Calculations on a surface O atom (bonded to H and Si, and to Al of the adsorbate; level with the adsorbate-free surface's top heavy atom) beside the adsorbed product of the step O-AlMe(OiPr)* + H2O → O-Al(OH)(OiPr)* + CH4 (earlier: AlMe2(OiPr) monomer binds at O-H and loses Me as CH4) on α-cristobalite SiO2(101) surface with 4.9 single silanol groups per nm² (adsorbed at an areal density of 0.61/nm²) with r2SCAN ΔSCF on r2SCAN+rVV10 geometries (remark: its lab check passed, but had no case like this; the product may have lower forms) yield a core-level O 1s binding energy (from the vacuum level of the adsorbate-free surface, calibrated to one measured line) of 540.16 eV, a core-level O 1s binding-energy shift (relative to the substrate's own line) of 2.19 eV, an initial-state part of the O 1s shift (relative to the substrate's own line) of 1.76 eV and a final-state (screening) part of the O 1s shift (relative to the substrate's own line) of 0.43 eV.